When Ti6CON in P42nm is calculated with PBEsol (remark: doubtful: the cell and its end members may not have kept one structure), the mixing enthalpy with respect to P42/mnm Ti6C2N and P42/mnm Ti6O2N is -26.27 meV per atom.